{"compound": "4H-SiC", "system": "F–vacancy defect pair (FC–VSi), 4H polytype, charge state 0, C1 symmetry, close to Cs", "method": "r2SCAN meta-GGA", "average F–Si bond length over 2 bonds to the defect F [angstrom]": 1.913, "total spin moment m_spin [μ_B]": 1}